First-principles data

We ran r2SCAN + SOC on hexagonal rhenium diboride (r2SCAN-optimized geometry) and found that its specific Sharvin conductance, (0001) plane is 0.892 ×10¹⁵ S/m², its specific Sharvin conductance, (101̄0) plane is 0.464 ×10¹⁵ S/m², its specific Sharvin conductance, (112̄0) plane is 0.456 ×10¹⁵ S/m² and its specific Sharvin conductance, (101̄1) plane is 0.573 ×10¹⁵ S/m². We ran DFT (r2SCAN) on a lanthanum dopant on a zirconium site in HZO (HfZrO₄) (Pc) (ordered alloy, ground-state structure in each charge state) (remark: not checked against measurements) and found that its P_min (q = -1, EF at VBM), lowest principal value of the elastic dipole tensor Pij (P > 0 for expansion) is 14.1 eV, its middle principal elastic dipole moment at charge -1, Fermi level at VBM (sign convention: positive expands the crystal) is 18.0 eV and its largest eigenvalue of the defect force-dipole tensor at charge -1, with the Fermi level at the valence band edge (positive when the defect expands the lattice) is 23.9 eV. When a surface Ru atom (bonded to 6 Al and 4 Ru, and to Cl of the adsorbate; 0.1 Å above the adsorbate-free surface's top heavy atom; one of 3 alike) beside reacted GaCl3 (split into ClGa (on Ru) and 2 × Cl (on Al and Ru)) on bare RuAl(110) surface (adsorbed at a surface density of 1.00 × 10¹⁴ per cm²) is calculated with r2SCAN+rVV10 (remark: other products may be lower), the minimum bond distance r_min(Ru–Al) is 2.51 Å, the longest Ru-Al bond distance is 2.67 Å, the minimum bond distance r_min(Ru–Ru) is 2.91 Å, the longest Ru–Ru bond is 3.03 Å and the Ru–Cl bond length to the adsorbate is 2.49 Å. We ran scalar-relativistic CCSD(T) on an isolated pair of neutral Nb and Cd atoms (lowest electronic state found, relative to the separate atoms) (remark: not checked against measurements) and found that its E_int at R = 0.45 Å is 3879.2 eV, its E_int at R = 0.5 Å is 2849.2 eV, its E_int at R = 0.6 Å is 1640.1 eV, its E_int at R = 0.7 Å is 972.1 eV, its E_int at R = 0.8 Å is 572.8 eV and its E_int at R = 0.9 Å is 346.0 eV. When the transition state of the gas-phase ligand exchange Ni(CH2CHCH2)Cp + AlH3 → NiHCp + AlH2(CH2CHCH2) (step 1 of the 2-step path with 2S+1 = 1) is calculated with ωB97X-D3(BJ) (remark: spin-contaminated), the Al–C separation for the bond created by the reaction is 2.33 Å and the Al-C Mayer bond order (bond formed by the reaction) is 0.38. When a single F_Si defect 3.0 Å beneath the Si-terminated NiSi₂(111) surface (off-site relaxation of F) is calculated with rev-vdW-DF2 (remark: this method missed its lab check on pure metals), the E_sub (F from HF(g) − ½H₂(g), Si to Si(s)) is 1.38 eV and the energy of the impurity at this site relative to the same kind of site 4.6 Å deep (negative means more stable here) is -0.29 eV. We ran ωB97M-V/C-PCM//B3LYP-D4 on the aqueous cleavage of the Si-H bond of SiH(SiH3)2-H (a cluster model of silicon) by NH3 (3 further explicit waters, etchant at 1 mol/L, direct path with no adduct) (remark: this method missed its lab check; rough, as its top isn't a saddle) and found that its Gibbs free energy barrier at 25 °C (largest rise from the reactants or any preceding minimum) is 167.4 kJ mol⁻¹ and its log10 of the per-bond transition state theory rate in s⁻¹ at 25 °C in 1 M etchant is -16.5. We ran rev-vdW-DF2 on the surface step CH₃C(O)₂CHC(CH)O* + O* → CH₃C(O)₂CHC(C)O* + OH* on the (110) face of molybdenum and found that its transition-state C–H bond length for the bond being broken is 1.51 Å, its dTS(H-O), forming bond is 1.18 Å, its TS imaginary mode frequency with a frozen slab (absolute value) is 1313 cm^-1, its net adsorbate charge at the transition state from Bader analysis is -3.52 e and its zero-point vibrational energy correction to the forward reaction barrier is -0.10 eV. We ran ωB97M-V//ωB97X-D3(BJ) on gaseous RuBr(CO)3 (name: bromotricarbonylruthenium) and found that its Br 4p character of the orbital vacated on vertical ionization is 49 %, its Ru 4d character of the orbital vacated on vertical ionization is 38 %, its O 2p character of the orbital vacated on vertical ionization is 6 %, its C 2p character of the orbital vacated on vertical ionization is 6 % and its r_rms of the orbital vacated on vertical ionisation is 2.0 Å. We ran LAK + Boltzmann transport with a constant mean free path on Cs₄Au₇Sn₂ (R3̄m) (r2SCAN-optimized geometry) (remark: not checked against measurements) and found that its orbital MR (B ⊥ I, Bλ = 100 T nm, three-axis average) is 1.4 %, its orbital MR (B ⊥ I, Bλ = 1000 T nm, three-axis average) is 37 %, its orbital Δρ/ρ (B ∥ I, three-axis average, Bℓ = 100 T nm) is 1.1 % and its orbital Δρ/ρ (B ∥ I, three-axis average, Bℓ = 1000 T nm) is 32 %. When an O atom (bonded to 3 Ga; 3.87 Å from the defect) at an O vacancy (charge +2; the missing O was bonded to 3 In; nearest metals In at 2.3 Å, In at 2.5 Å, In at 2.7 Å, Ga at 3.3 Å and Ga at 3.9 Å) in amorphous multicomponent oxide with In, Ga and Zn cations in a mole ratio of 1:2:1 is calculated with DFT (r2SCAN) (remark: not checked against measurements; a learned potential made the glass; without the cell's charged background, about 0.2 eV higher per unit of positive charge; with the core hole its sign may differ), the O 1s binding energy shift in the initial-state approximation, relative to the O mean in the pristine film is 0.63 eV and the initial-state ΔBE(O 1s) vs. the same atom without the defect is 0.01 eV. We ran DFT (PBEsol) on hydrogen hopping between interstitial positions in gallium nitride (GaN) (path: the lowest for long-range travel within one plane, charge +1) (remark: a rival form or path lies close; not checked against measurements) and found that its migration volume (positive if pressure raises the barrier) is -4.4 Å3, its slope of migration energy vs. tensile biaxial strain in the (001) plane is 87 meV/%, its smallest signed change in migration barrier per unit tensile strain over all orientations, uniaxial stress along [100] is -4 meV/% and its largest (most positive) strain coefficient of the migration energy among orientations, under uniaxial tension along [100] is 96 meV/%. We ran one-shot HSE06 on r2SCAN+rVV10 orbitals and geometries on a Pca2_1 HfO₂ (111) slab in vacuum (5 cation layers) (polar c axis, bare surfaces) (remark: this method missed its lab check; the k-mesh can miss a band edge) and found that its ionisation potential from the bulk valence band maximum at the positively polarised face is 7.04 eV and its ionization energy (IE) from the bulk VBM at the face with negative polarization charge is 9.27 eV. When rocksalt MgO with 2 Mg replaced by Sr in a supercell of 16 formula units (one quasi-random cell, stress-free, space group Fmmm, pseudocubic axes a ≤ b ≤ c) is calculated with DFT (PBEsol) (remark: the same calculation in r2SCAN+rVV10 missed its lab check), the soft phonon frequency for polarization along a is 148 cm^-1, the soft TO mode frequency for E ∥ b is 148 cm^-1, the wavenumber of the soft transverse optical phonon polarised along c is 138 cm^-1, the proportion of the ionic dielectric response along a arising from the soft phonon is 0.22, the Δε_soft/ε_ion along b is 0.22 and the fraction of the c-axis ionic permittivity due to the soft mode is 0.50. We ran HSE06 on r2SCAN+rVV10 geometries on antipolar orthorhombic Pbca ZrO₂ with an iron cation fraction of 18.8% and a compensating oxygen-vacancy concentration of 4.69% of O sites (fully relaxed Zr₂₆Fe₆O₆₁ supercell, one special quasi-random structure) (remark: not checked against measurements) and found that its HOMO energy relative to the polar Pca2_1 phase, anion-aligned is 0.08 eV and its conduction-band offset relative to the polar Pca21 phase (anion-aligned) is 0.12 eV. We ran rev-vdW-DF2 on a pseudomorphic W film on Ag(100) (remark: the same calculation in r2SCAN+rVV10 missed its lab check on wetting) and found that its differential formation energy per atom of monolayer 1, unstrained bulk metal reference (wetting if negative) is 2.66 eV, its energy per atom to add ML 2, referenced to strain-free bulk metal is 0.02 eV, its Δγ for the first monolayer, bulk-metal reference is 5.06 J/m², its first-layer binding energy per atom with respect to isolated gas-phase atoms (positive if bound) is 6.07 eV and its overlayer-to-subsurface energy difference per atom, E_sub − E_surf, for the first ML capped by one substrate layer is -0.87 eV. We ran hybrid DFT (HSE06) on polar orthorhombic (Pca21) HfO₂ with In on 3.12% of the cation sites and Nb on 3.12% of the cation sites (cell and ions relaxed to zero stress, single Hf₃₀InNbO₆₄ SQS cell, single-domain state, 1 along the long axis, 3 along P measured from the fluorite phase) (remark: not checked against measurements) and found that its piezoelectric charge coefficient (d33) is -1.6 pm/V, its piezoelectric charge coefficient (d31) is -4.9 pm/V, its piezoelectric charge coefficient (d32) is -1.4 pm/V, its piezoelectric charge coefficient (d15) is -3.9 pm/V, its piezoelectric charge coefficient (d24) is 5.6 pm/V and its piezoelectric strain coefficient d33,f of a laterally clamped film, along c is -3.27 pm/V. We ran DD-PBE0 on an interstitial H₂ molecule in amorphous In-Ga-Zn oxide (In:Ga:Zn = 2:1:2) (remark: a learned potential made the glass; not checked against measurements) and found that its H₂ dissociation barrier standard deviation (lowest single hop to M–H + OH, over sites next to voids, defect charge 0) is 0.05 eV and its standard deviation of the lowest single-hop H₂ migration barrier over void-adjacent sites in charge state 0 is 0.28 eV. We ran PBEsol with a finer k-mesh on r2SCAN+rVV10 geometries on a short-circuited Re(0001)/HfO₂(001)/Re(0001) capacitor with a polar Pca2_1 film (hcp rhenium constrained to the film's in-plane cell, film 8 cationic layers thick, one domain, sharp interfaces, polarization defined against the cubic fluorite parent) (remark: the same calculation in HSE06 missed its lab check; the electrode is strained by up to 5.3%) and found that its electron barrier height for polarization directed away from the interface is 1.36 eV, its Φn (P pointing toward the interface) is 2.33 eV, its hole SBH at the interface on the tail side of the polarization vector is 3.10 eV and its hole Schottky barrier height with polarization pointing toward the interface is 2.13 eV. When the gas-phase dissociative ionization e⁻ + Ti(allyl)Cl3 → Ti(allyl)Cl2⁺ + Cl + 2 e⁻ is calculated with PBE0-D3(BJ)//ωB97X-D3(BJ) (remark: not checked against measurements), the thermochemical onset at 0 K is 11.08 eV. We ran transition-state theory on rev-vdW-DF2//r2SCAN+rVV10 on the reaction Hf(NMe2)4 → Hf(NMe2)3* + NMe2* (Hf(NMe2)4 = tetrakis(dimethylamido)hafnium) on amorphous Ta2O5 with 4.7 OH per nm² (1.27 nm² cell, gas at 10 Pa) (remark: this method missed its lab check on sticking probabilities; crowded by its periodic images; one patch of a glass that a learned potential made; the product can fall back, so it assumes a further step that takes 1 s; the slab has a lower form; with estimated vibrations) and found that its log10 of the net turnover frequency in s⁻¹ at 150 °C, neglecting competing reactions is -3.3, its log10 of the net turnover frequency in s⁻¹ at 250 °C, neglecting competing reactions is -5.4, its log10 of the net turnover frequency in s⁻¹ at 350 °C, neglecting competing reactions is -7.7 and its log10 of the net turnover frequency in s⁻¹ at 450 °C, neglecting competing reactions is -9.4. We ran DFT (r2SCAN) on an O atom (bonded to 2 In and 1 Zn at 1.97 to 2.15 Å) in amorphous multicomponent oxide with In, Ga and Zn cations in a mole ratio of 2:2:1 (quenched sample no. 3, free of defects) (remark: such values missed their lab check; a learned potential made the glass) and found that its nuclear quadrupole coupling constant C_Q of ¹⁷O is 4.10 MHz and its asymmetry parameter η of the electric field gradient tensor is 0.69. We ran HSE06-D3(BJ)//r2SCAN+rVV10 on the reaction N-H* + Sn(NMe2)4 → N-Sn(NMe2)3* + HNMe2 (first ligand exchange) on β-Si₃N₄(0001) bearing 6.0 NH₂ groups and 6.0 NH groups per nm² (1.50 nm² simulation cell) (remark: r2SCAN+rVV10 missed its lab check on barriers; a higher saddle may lie on the way) and found that its forward reaction barrier from the adsorbed state is 1.09 eV, its apparent activation energy (TS relative to the separated reactants) is 0.13 eV and its energy barrier of the reverse surface reaction, from adsorbed products is 0.42 eV. When Hf₀.₅Zr₀.₅O₂ with the monoclinic P21/c structure, Lu acceptors on 12.5% of the cation sublattice, O-site vacancies (3.12%) providing charge compensation (fully relaxed Hf₁₄Zr₁₄Lu₄O₆₂ supercell, one special quasi-random structure) is calculated with r2SCAN+rVV10, the ECN(Lu) is 6.5, the mean bond length at Lu sites is 2.221 Å, the ECN(Hf) is 6.5, the mean bond length at Hf sites is 2.117 Å, the ECN(Zr) is 6.5 and the mean bond length at Zr sites is 2.136 Å. We ran DFT (PBEsol) on an iridium vacancy next to substitutional silicon in iridium (Ir) (ground-state configuration along the migration path) (remark: this method missed its lab check) and found that its relaxation volume is -6.6 Å3. When a Zn atom (bonded to 4 O; 2.28 Å from the defect) at interstitial H (charge -1; as a hydroxyl; nearest metals Zn at 2.3 Å, Zn at 2.4 Å, Ga at 2.4 Å, Zn at 2.7 Å and Zn at 2.9 Å) in amorphous multicomponent oxide with In, Ga and Zn cations in a mole ratio of 1:3:6 is calculated with HSE06 on r2SCAN geometries (remark: such values missed their lab check; a learned potential made the glass; metals trap two of the electrons, and in HSE06 such forms are almost never as stable as charge +1), the electric quadrupole interaction constant C_Q(⁶⁷Zn) is -21.9 MHz. When the reaction AsH3(g) → AsH2* + H* (dissociative adsorption; AsH2 goes to the In atom and H to the P atom) at two top atoms that surface each other across a trough (bare In and bare P) on bare InP(110) (computational cell spanning 1.47 nm^2) is calculated with r2SCAN+rVV10 (remark: not checked against measurements), the energy of adsorption of the unreacted species (exothermic taken as negative) is -0.64 eV and the reaction energy ΔEr with respect to the isolated reactants is -0.75 eV. When an isolated pair of neutral P and Ca atoms (lowest electronic state found, classical scattering by the repulsive part of the potential, by centre-of-mass energy) is calculated with scalar-relativistic ωB97M-V (remark: not checked against measurements), the cross section for momentum transfer at an energy of 100 eV is 3.36 Å², the cross section for momentum transfer at an energy of 300 eV is 1.92 Å², the cross section for momentum transfer at an energy of 1000 eV is 0.830 Å² and the cross section for momentum transfer at an energy of 3000 eV is 0.361 Å². We ran r2SCAN with semicore states on an O atom (bonded to 2 In and 1 Ga at 1.82 to 2.22 Å) in a-InGaO (In:Ga = 3:1) (quenched sample no. 4, free of defects) (remark: such values missed their lab check; a learned potential made the glass) and found that its nuclear quadrupole coupling constant C_Q of ¹⁷O is 3.71 MHz. We ran DFT-LDA on monoclinic (P21/c) ZrO2 with Se on 1.56% of the anion sites (stress-free, Zr32O63Se cell) (remark: not checked against measurements) and found that its computed bandgap energy (counting any defect levels) is 2.48 eV. When an adlayer of atomic C on Mo/N-terminated β-Mo2N(001) (1.08 nm² cell) is calculated with rev-vdW-DF2 (remark: the surface itself rearranges), the work function at a coverage of 6.5 per nm² is 4.65 eV, the average net Bader charge on each adsorbate at 6.5 nm^-2 is -1.19 e, the work function at a coverage of 7.4 per nm² is 4.84 eV and the average net Bader charge on each adsorbate at 7.4 nm^-2 is -1.05 e. We ran rev-vdW-DF2 on solid Ti(C5Me5)(C5H12NO)(Me)2 (C5H12NO has SMILES CN([O-])C(C)(C)C) (molecular crystal in the P21/c structure, primitive cell of 4 formula units) and found that its calculated density is 1.192 g/cm3 and its length of the crystallographic unique axis is 16.322 Å.